DFT results

- NiIr9Fe2 (space group P4/mmm, no. 123), neutral nickel antisite on the iron site (Ni_{Fe}), 48-atom cell: r²SCAN average outward relaxation of the first-neighbor shell around the defect 0.006 angstrom, max. displacement of host atoms 0.050 angstrom
- MgTe (space group Imm2), As substituting for Te, under +0.5% of biaxial strain in the (110) plane, 1 in 16: MACE-MPA-0 (machine-learned potential) energy of substitution 0.80 eV
- Zr4Al (space group I4/m), (110) surface, 5.0 Å film: r2SCAN+SOC (remark: doubtful: it includes the strain energy of another functional's geometry) E_surf 1.98 J m⁻²
- AlGa2Au3, slab cut parallel to the (001) plane, about 10 Å thick ({001} on the underlying tetragonal axes), with Ag for the outermost Au: HSE12 computed bandgap energy 0.00 eV
- VAgK2Se4 (space group Fddd, no. 70): HSE computed bandgap energy 1.95 eV
- Tl3Cs2Cl5 (space group C2/m, no. 12): optB88-vdW (remark: doubtful: it includes the strain energy of another functional's geometry) ΔHf -1.63 eV per atom
- MnTaB4 (space group P6/mmm, no. 191), cobalt substitutional on manganese (Co_{Mn}), 1 in 8: GGA-PBEsol lattice parameter a 3.054 angstrom, lattice constant c 6.058 angstrom, mean dopant-site bond length (CN = 12) 2.232 angstrom, ΔV_atom/V_atom -0.538 %
- MoWS2Se2 (space group Pmn2_1, no. 31), scandium substitutional on tungsten (Sc_{W}), 1 in 4: r2SCAN+rVV10 (remark: doubtful: the moment doesn't fit the electron count, so bands are partly filled on this k-mesh) computed energy gap between occupied and unoccupied states 0.000 eV
- CaZrP (space group P4/nmm): DFT-LDA DOS within ~0.2 eV of EF 0.331 states/eV per atom
- Mo3WS6Te2 (space group P3m1, no. 156), iron substitutional on molybdenum (Fe_{Mo}) (site 3 of 3), 16.7% Fe: r2SCAN+rVV10 net magnetic moment of the simulation cell (spin only) 2.041 μ_B, largest on-site spin moment 2.409 μ_B
- BiAu3Sr4 (space group I4/mmm, no. 139): vdW-DF3-opt2 DOS within ~0.4 eV of EF 0.494 states/eV per atom
- GaHg2CuSe4 (space group I-4, no. 82), zinc substitutional on gallium (Zn_{Ga}), 1 in 5: r²SCAN energy of substitution 0.39 eV
- SnAu2SrS4 (space group I222, no. 23): GGA-PBEsol bulk modulus K 30 GPa
- TaFe2Pt (space group I-4m2): GGA-PBEsol computed bandgap energy 0.00 eV
- CrNb3 (110) surface (space group Fm-3m, no. 225), 6.7 Å film: r²SCAN workfunction 4.61 eV
- GaRuMg (100) surface (space group Amm2, no. 38), 6.3 Å film: r2SCAN+SOC computed bandgap energy 0.00 eV
- SnLi4O4 (space group Cmcm, no. 63): GGA-PBEsol ΔHf -1.93 eV per atom
- LiScPdSn (space group F-43m), (110) surface, 4.6 Å film: DFT-LDA ionization energy 2.73 eV
- Al5W (space group P6_322, no. 182), lanthanum substitutional on tungsten (La_{W}), 12.5% La: HSE DOS within ~0.4 eV of EF 0.222 states/eV per atom
- Nb5Si3 (space group Fmmm), Hf substituting for Nb (4-fold site), 1 in 20: HSE DOS within ~0.4 eV of EF 0.289 states/eV per atom
- Ga2NiSc (001) surface (space group Cmcm, no. 63), 9.6 Å film: vdW-DF2 workfunction 4.29 eV
- VNa2KO4 (100) surface (space group I-42m, no. 121), 11.5 Å film: r²SCAN E_vac − E_CBM 2.54 eV
- Ir2Co (space group C2/m), Mn substituting for Co, 8.33% Mn: r²SCAN DOS within ~0.4 eV of EF 1.003 states/eV per atom, spin polarization near the Fermi level -4.18 %, net magnetic moment of the simulation cell (spin only) 29.5 μ_B, largest on-site spin moment 3.456 μ_B
- AlB2-type TiB2 (space group P6/mmm), N substituting for B, 1 in 16: rev-vdW-DF2 DOS within ~0.4 eV of EF 0.266 states/eV per atom
- Ga2In2S3Se3 (100) surface (space group C2, no. 5), 19.0 Å film: vdW-DF-cx ionization energy 5.86 eV
- SiS2 (silicon disulfide) (space group Pna2_1, no. 33), (010) facet, 11.6 Å film: GAM computed minimum direct band gap 2.949 eV
- Al2InN3 (space group R3, no. 146), tin substitutional on aluminum (Sn_{Al}) (site 2 of 2), 1 in 8: r2SCAN+D3(BJ)-ATM (remark: doubtful) net magnetic moment of the simulation cell (spin only) 0.125 μ_B, largest on-site spin moment 0.031 μ_B
- MoSi2-type AlAu2 (100) surface, 11.7 Å film: r2SCAN+SOC workfunction 4.61 eV
- Li2NaSb (110) surface (space group Fm-3m, no. 225), 16.7 Å film: MS0 computed bandgap energy 1.21 eV
- InGaO2 (space group R-3m): SevenNet-0 (machine-learned potential) ΔHf -1.38 eV per atom
- V2Mo5 (space group C2/m), (001) surface, 13.6 Å film: r²SCAN workfunction 3.71 eV
- Y8AuGe5 (space group I-4), Ga substituting for Ge (site 1 of 2), 1 in 10: HISS DOS within ~0.4 eV of EF 0.386 states/eV per atom